Computed values

crystal & space group & case & method & remark & result \\
\hline
beta-gallium(III) oxide & - & copper at the gallium position, at the Ga site with 6 O neighbors (average distance 2.00 Å), spin moment 3 μB in the +1 charge state and 2 μB in the 0 charge state & HISS & the host also self-traps holes; such values missed their lab check & vertical excitation energy from the VBM to the defect level, initial charge state +1 2.10 eV \\
ordered Hf0.5Zr0.5O2 & No. 7 & yttrium at the hafnium position, N↑ − N↓ equivalent to 1 μB at q = 0 and 0 μB at q = -1 & r²SCAN & the same atoms are lower as another defect; the host also self-traps holes; such energies were too low in their lab check & vertical excitation energy from the VBM to the defect level, initial charge state 0 1.01 eV \\